DFT results

PBE run on monoclinic Hf3N8Si3 (Pm) (remark: doubtful) finished: hole mass (harmonic mean over directions) = 1.527 m_e
vdW-DF-cx run on monoclinic ordered Cd0.5Zn0.5WO4 (P2), -1% (001) biaxial strain (remark: doubtful) finished: hole mass (harmonic mean over directions) = 1.109 m_e
SCAN run on rhombohedral AgHf2IrSn2 (R3m), uniaxially strained by -0.8% along [1-100] finished: hole mass (harmonic mean over directions) = 0.462 m_e
PBE run on rhombohedral ClCu3S3Te (R3m), -0.5% (11-20) biaxial strain (remark: doubtful) finished: hole mass (harmonic mean over directions) = 0.921 m_e
PBEsol run on orthorhombic O4Sc4SeTe (Cmmm) (remark: doubtful) finished: hole mass (harmonic mean over directions) = 0.453 m_e
PBEsol run on stannic sulfide, 2D form, strained +4.5% along both in-plane axes finished: hole mass (harmonic mean over directions) = 1.838 m_e, energy relative to the unstrained cell = 39.39 meV/atom, mean in-plane stress, positive in tension = 3.333 N/m
LDA run on rock-salt RbBr (Fm-3m) finished: hole mass (harmonic mean over directions) = 1.249 m_e
rev-vdW-DF2 run on cubic Ba2O6SnZr (Fm-3m), +2.4% [001]/[110] shear strain (remark: doubtful) finished: hole mass (harmonic mean over directions) = 1.214 m_e
r2SCAN run on rhombohedral ordered KTa0.5Nb0.5O3 (R3m), -1.5% (0001) biaxial strain (remark: doubtful) finished: hole mass (harmonic mean over directions) = 1.422 m_e
r2SCAN run on orthorhombic O5TaV (Pmm2), +1.5% [010]/[001] shear strain finished: hole mass (harmonic mean over directions) = 2.432 m_e, energy relative to the unstrained cell = 0.556 meV/atom, shear stress = 0.913 GPa
PBE run on BeCd2ZnSe4 (Pm) finished: hole mass (harmonic mean over directions) = 0.282 m_e
RPBE run on orthorhombic CaO4Zn3 (Amm2) (remark: doubtful) finished: hole mass (harmonic mean over directions) = 0.710 m_e
PBE run on orthorhombic germanium(IV) oxide (C222_1), +1% (001) biaxial strain (remark: doubtful) finished: hole mass (harmonic mean over directions) = 3.729 m_e
PBEsol run on trigonal InN2Y (P-3m1), at a pressure of 2 GPa finished: hole mass (harmonic mean over directions) = 0.432 m_e
PBEsol run on orthorhombic ordered Hf0.75Ti0.25O2 (Immm), +0.75% (001) biaxial strain finished: hole mass (harmonic mean over directions) = 1.975 m_e, mean in-plane stress, positive in tension = 4.420 GPa
r2SCAN run on ZnSiN2 (P3m1) finished: hole mass (harmonic mean over directions) = 0.623 m_e